DFT results

carborundum (P6_3/mmc, No. 194)
functional: revPBE
remark: doubtful: it includes the strain energy of another functional's geometry
ΔE relative to R3m: 799.7 meV atom⁻¹